Q: What does rev-vdW-DF2 give for Mo((CH3)3CN)2(N(CH3)2)2 adsorbed on Mo(110) precovered with 4.6 NH per nm² (simulation cell of 1.75 nm² in the surface plane) (remark: this method missed its lab check on clean surfaces)?
A: The ΔE_ads (negative for stable adsorption) is -3.51 eV and the weakening of adsorption relative to the clean surface (positive if weaker) is 1.18 eV.

Q: What does rev-vdW-DF2 give for Al(CH3)F2 on the Al-terminated (100) surface of RuAl (remark: this method missed its lab check)?
A: The ΔE_ads (negative for stable adsorption) is -2.42 eV and the energy of formation from Al(s), CH4(g), HF(g) and H2(g) is -4.48 eV.

Task: estimate the ωB97M-V//r2SCAN+rVV10 result for CHF3 adsorbed on bare monoclinic HfO2(-111) (coverage 0.76 per nm², intact) (remark: not checked against measurements).
Answer: binding energy to the surface (negative if bound) -0.77 eV

Task: estimate the r2SCAN+rVV10 result for Hf(MeCp)2Me(OMe) adsorbed on α-cristobalite SiO2(101) with 2.4 OSiMe3 and 2.4 OH per nm² (0.61 intact molecules per nm²) (remark: not checked against measurements; one of several forms of this termination).
Answer: binding energy to the surface (negative if bound) -0.75 eV

Q: What does ωB97M-V//r2SCAN+rVV10 give for CH4 on clean α-Al2O3(0001) (0.73 intact molecules per nm²)?
A: The binding energy to the surface (negative if bound) is -0.37 eV.

Q: What does RPA+rSE@PBEsol//r2SCAN+rVV10 give for HBr adsorbate on a clean TiO2(101) substrate (anatase phase) (0.86 intact molecules per nm²) (remark: not checked against measurements; at best metastable, as a reacted form is lower in r2SCAN+rVV10)?
A: The binding energy to the surface (negative if bound) is -0.48 eV.

Q: What does CCSD(T)-corrected RPA+rSE//r2SCAN+rVV10 give for H2S on bare beta-Si3N4(0001) (0.67 intact molecules per nm²) (remark: not checked against measurements; the surface is metastable, as it has a lower form; at best metastable, as a reacted form is lower in r2SCAN+rVV10)?
A: The binding energy to the surface (negative if bound) is -1.46 eV.

Task: estimate the RPA+rSE@PBEsol//r2SCAN+rVV10 result for AlMe2Cl adsorbed on 4H-SiC(0001), with one H on each top Si atom (coverage 1.02 per nm², intact) (remark: not checked against measurements; counts from the monomer, though the vapour can be largely dimers).
Answer: binding energy to the surface (negative if bound) -0.35 eV

Task: estimate the RPBE//rev-vdW-DF2 result for NO on the Si-terminated (110) surface of Mo3Si (remark: the same calculation in rev-vdW-DF2 missed its lab check).
Answer: ΔE_ads (negative for stable adsorption) -1.86 eV and E_form (ref. NH3(g), H2O(g), H2(g)) 2.24 eV

Q: What does HSE06-D3//r2SCAN+rVV10 give for HNMe2 adsorbed on Si(100)-(2×1), with one F on each dimer atom (coverage 0.85 per nm², intact) (remark: not checked against measurements)?
A: The binding energy to the surface (negative if bound) is -0.73 eV.

Task: estimate the RPBE//rev-vdW-DF2 result for the SiF(CH3)3/Ru(0001) adsorption system (remark: the same calculation in rev-vdW-DF2 missed its lab check).
Answer: ΔE_ads (negative for stable adsorption) 0.29 eV and ΔEf [CH4(g)/SiH4(g)/HF(g)/H2(g) reference] 0.03 eV

Q: What does r2SCAN+rVV10 give for NEt3 adsorbed on TiN(111), with a full layer of O in the places of the next N (coverage 1.08 per nm², intact) (remark: not checked against measurements; an idealized termination; a bond of the surface opens)?
A: The binding energy to the surface (negative if bound) is -1.28 eV.

Task: estimate the RPBE//rev-vdW-DF2 result for Ti(N(CH3)2)2Cl2 adsorbed on Al-terminated γ-TiAl(110) (remark: the same calculation in rev-vdW-DF2 missed its lab check).
Answer: ΔE_ads (negative for stable adsorption) -0.43 eV and formation energy referenced to solid Ti and gas-phase CH4, NH3, HCl and H2 0.61 eV

Q: What does rev-vdW-DF2 give for C2H4 on the Si-terminated (110) surface of Mo5Si3 (remark: this method missed its lab check)?
A: The ΔE_ads (negative for stable adsorption) is -1.45 eV and the formation energy relative to CH4(g) and H2(g) is 0.91 eV.

Q: What does rev-vdW-DF2//r2SCAN+rVV10 give for atomic H adsorbed on bare zinc-blende ZnS(110) (adsorbate density 0.82 nm^-2) (remark: the same calculation in r2SCAN+rVV10 missed its lab check; a bond of the surface opens)?
A: The binding energy to the surface (negative if bound) is -0.88 eV and the ΔE_ads relative to ½ H2(g) is 1.55 eV.

Task: estimate the RPBE//rev-vdW-DF2 result for NO on Si-terminated CoSi2(111) with 2.7 Co atoms per nm² preadsorbed (simulation cell of 1.12 nm² in the surface plane) (remark: the same calculation in rev-vdW-DF2 missed its lab check on clean surfaces; the program warned about an electronic state).
Answer: ΔE_ads (negative for stable adsorption) -2.46 eV and weakening of adsorption relative to the clean surface (positive if weaker) -1.43 eV

Q: What does optB88-vdW//rev-vdW-DF2 give for SiCl2 adsorbed on Ni/Si-terminated NiSi(111) (remark: the same calculation in rev-vdW-DF2 missed its lab check)?
A: The ΔE_ads (negative for stable adsorption) is -2.39 eV and the E_form (ref. HCl(g), SiH4(g), H2(g)) is -2.64 eV.

Q: What does HSE06-D3//r2SCAN+rVV10 give for Hf(NEtMe)4 adsorbed on bare AlN(10-10) (0.59 intact molecules per nm²) (remark: not checked against measurements; partly dissociated, with a bond stretched by over 18%; at best metastable, as a reacted form is lower in r2SCAN+rVV10)?
A: The binding energy to the surface (negative if bound) is -5.94 eV.

Q: What does r2SCAN+rVV10 give for SiMe3Cl adsorbed on amorphous Si2N2O with 1.7 NH2, 3.4 OH and 3.4 NH per nm² (coverage 0.85 per nm², intact) (remark: not checked against measurements; one small patch, and a learned potential made the glass; the surface is metastable, as it has a lower form)?
A: The binding energy to the surface (negative if bound) is -0.58 eV.

Task: estimate the RPA@PBEsol//r2SCAN+rVV10 result for TiCl4 adsorbate on a bare diamond(100) slab, symmetric (2×1) dimer reconstruction (0.99 intact molecules per nm²) (remark: not checked against measurements; partly dissociated, with a bond stretched by over 18%).
Answer: binding energy to the surface (negative if bound) -1.52 eV

Q: What does r2SCAN+rVV10 give for NH adsorbed on hydroxylated monoclinic ZrO2(-111), with 4.5 bridging OH per nm² (coverage 0.75 per nm², intact) (remark: not checked against measurements)?
A: The binding energy to the surface (negative if bound) is -2.11 eV.

Task: estimate the HSE06-D3//r2SCAN+rVV10 result for N2 adsorbed on bare amorphous InGaZnO4 (coverage 0.86 per nm², intact) (remark: not checked against measurements; one small patch, and a learned potential made the glass).
Answer: binding energy to the surface (negative if bound) -0.34 eV

Q: What does rev-vdW-DF2 give for atomic H/Al(111), clean surface (adsorbate density 0.91 nm^-2) (remark: the same calculation in r2SCAN+rVV10 missed its lab check)?
A: The binding energy to the surface (negative if bound) is -2.21 eV and the ΔE_ads relative to ½ H2(g) is 0.22 eV.

Task: estimate the rev-vdW-DF2 result for RhCl(PF3)2 on Rh(111) with 5.7 preadsorbed NH per nm² (simulation cell of 1.57 nm² in the surface plane) (remark: this method missed its lab check on clean surfaces).
Answer: ΔE_ads (negative for stable adsorption) -3.11 eV

Q: What does r2SCAN+rVV10 give for clean p(2×2) Ge(100) with tilted (buckled) surface dimers and adsorbed TaF5 (0.78 intact molecules per nm²) (remark: this method missed its lab check; counts from the monomer, though the vapour can be largely dimers)?
A: The binding energy to the surface (negative if bound) is -1.13 eV.

Q: What does r2SCAN+rVV10//rev-vdW-DF2 give for SiClF3 on the Si/Ti-terminated C54 TiSi2(131) surface (a < b < c setting) (remark: the same calculation in rev-vdW-DF2 missed its lab check)?
A: The ΔE_ads (negative for stable adsorption) is -0.72 eV and the ΔEf [HF(g)/SiH4(g)/HCl(g)/H2(g) reference] is -5.69 eV.

Q: What does r2SCAN+rVV10//rev-vdW-DF2 give for SiBr2I2 on the Si-terminated (10-12) surface of TaSi2 (remark: the same calculation in rev-vdW-DF2 missed its lab check)?
A: The ΔE_ads (negative for stable adsorption) is -0.65 eV and the ΔEf [HBr(g)/SiH4(g)/HI(g)/H2(g) reference] is -3.58 eV.

Task: estimate the r2SCAN+rVV10 result for ZrCp(NMe2)3 adsorbed on hydroxylated bixbyite Y2O3(111), with 3.1 bridging OH per nm² (0.52 intact molecules per nm²) (remark: not checked against measurements).
Answer: binding energy to the surface (negative if bound) -1.94 eV

Q: What does r2SCAN+rVV10 give for HNMe2 adsorbed on bare rutile SnO2(110) (coverage 0.78 per nm², intact) (remark: depends on the slab's thickness)?
A: The binding energy to the surface (negative if bound) is -2.39 eV.

Q: What does rev-vdW-DF2 give for AlF3 on the Al/Ir-terminated (110) surface of IrAl (remark: this method missed its lab check)?
A: The ΔE_ads (negative for stable adsorption) is -2.20 eV and the E_f [reference phases: Al(s), HF(g), H2(g)] is -5.92 eV.

Task: estimate the optB88-vdW//rev-vdW-DF2 result for the BHF2/W(110) adsorption system (remark: the same calculation in rev-vdW-DF2 missed its lab check).
Answer: ΔE_ads (negative for stable adsorption) -1.15 eV and E_form (ref. HF(g), BH3(g), H2(g)) -4.15 eV

Task: estimate the rev-vdW-DF2 result for Mo(NtBu)2(NMe2)2 adsorbed on bare Co(0001) (coverage 0.68 per nm², intact) (remark: the same calculation in r2SCAN+rVV10 missed its lab check; partly dissociated, with a bond stretched by over 18%).
Answer: binding energy to the surface (negative if bound) -2.34 eV